First-principles data

Within LC-ωPBE-D3(BJ)/SMD//B3LYP-D4, the aqueous cleavage of the Ge-O bond of Ge(OH)3-OGeH3 (a cluster model of GeO2) by HF2⁻ (3 further explicit waters, etchant at 1 mol/L, associative path) (remark: this method missed its lab check; the change with temperature is unreliable) is found to have a log10 of the Eyring rate constant per bond (s⁻¹) at 80 °C and 1 M etchant of 4.2.